Simulation summary

compound; space group; case; method; remark; result; expt.
ZnSiO3 (zinc metasilicate); R32; neutral vacant silicon site, 40-atom cell; PBEsol+D3(BJ); -; "total spin magnetic moment of the cell 3.989 Bohr magnetons; maximum site-projected spin moment 0.409 Bohr magnetons"; -
ordered Hf0.5Ti0.5B2(100) surface; I-4m2; 4.8 Å film; HSE03; doubtful: it includes the strain energy of another functional's geometry; γ_surf 3.98 J/m2; -
ScAl3Se4Te2; C2; -; DFT-PBEsol; doubtful: the cell and its end members may not have kept one structure; energy of mixing ΔE_mix (reference states: Sc2Se2Te and Al2Se2Te, both in space group Immm) 18.90 meV per atom; -
TiNb2Ru3; P4/mmm; substitutional tantalum on the titanium site, 1 in 4; optB88-vdW; -; density of states N(E) averaged over approximately E_F ± 0.4 eV 0.962 states/eV per atom; -
Mg3WPt12; P4/mmm; -; r2SCAN+rVV10; -; density of states N(E) averaged over approximately E_F ± 0.4 eV 0.648 states/eV per atom; -
As2S5; C2/c; Se substituting for S (site 2 of 3), 1 in 20; rMS-RPBEl; doubtful: it includes the strain energy of another functional's geometry; energy of substitution -0.08 eV; -
VWMoRu; F-43m; -; SevenNet-l3i5 (machine-learned potential); -; E_f -0.12 eV atom⁻¹; -
Rb2AsOF5; I4mm; -; hybrid DFT (HSE06); -; electron effective mass 0.69 m_e; -
MoPt3Cu2; P4/mmm; -; SevenNet-0 (machine-learned potential); -; "elastic stiffness c44 62.91 GPa; Poisson's ratio (Hill) 0.387; v_L (polycrystal) 4.383 km s⁻¹; polycrystalline transverse sound velocity 1.882 km s⁻¹; Θ_D (elastic) 260.1 K"; -
Cu2ZnSnS4 (CZTS); P-42c; neutral sulfur-on-tin antisite, 32-atom cell; DFT (r2SCAN); -; "average nearest-neighbor outward relaxation at the defect site 0.023 angstrom; largest atomic shift in the host crystal 0.206 angstrom"; -
ordered AlAs0.75Sb0.25; Cm; substitutional silicon on the arsenic site (site 3 of 4), 1 in 12; WC; doubtful: it includes the strain energy of another functional's geometry; energy of substitution 1.72 eV; -
MgV4GaC2; P-6m2; (11-20) surface, 4.4 Å film; HSEsol; doubtful: it includes the strain energy of another functional's geometry; γ_surf 2.54 J/m2; -
CdZn4O5; I-4; -; Hartree-Fock; -; median of the optical transition energies 19.41 eV; -
YbZnSn(10-10) surface; P6_3mc; 11.9 Å film; SOGGA; -; vacuum work function 4.32 eV; -
Sr2BiF2; I4/mmm; -; PET-MAD-S 1.6 (machine-learned potential); -; E_f -2.98 eV atom⁻¹; -
W2RuCuAl4; Pmm2; neutral copper-on-aluminum antisite (next to 8 Al and 4 W), 32-atom cell; WC; -; density of states N(E) averaged over approximately E_F ± 0.4 eV 0.603 states/eV per atom; -
PdAu2Ag5; Pbam; -; DFT (r2SCAN); -; density of states N(E) averaged over approximately E_F ± 0.4 eV 0.276 states/eV per atom; -
Y2FeCo3Si4; P-4m2; Cu substituting for Co (site 2 of 3), 1 in 12; DFT (r2SCAN); -; "a 3.895 angstrom; c 9.614 angstrom; ⟨d⟩ from the doped site to its 4 NNs 2.318 angstrom; volumetric strain based on volume per atom 0.566 %"; -
6H-silicon carbide; -; substitutional ruthenium on the silicon site (site 2 of 3), 1 in 24; HSE12s; -; "computed maximum gap around the Fermi energy 1.709 eV; computed energy gap between occupied and unoccupied states 1.709 eV"; undoped SiC (α (mainly 6H), P63mc): band gap 2.86 eV (298 K)
CaLaYAg(110) surface; P4mm; 10.2 Å film; hybrid DFT (HSE06); -; density of states N(E) averaged over approximately E_F ± 0.2 eV 0.768 states/eV per atom; -
NbW5Mo4(110) surface; P4/mmm; 8.9 Å film; DFT (r2SCAN); -; computed electronic band gap 0.00 eV; -
Ba3Au(11-20) surface; R-3m; 13.8 Å film; MVS; -; computed electronic band gap 0.00 eV; -
NbPtSi(110) surface; Pnma; 8.2 Å film; EV93; -; vacuum work function 3.86 eV; -
Zr2ZnIn; I4/mmm; -; PET-OMat-S (machine-learned potential); -; volume per atom 20.4 Å³/atom; -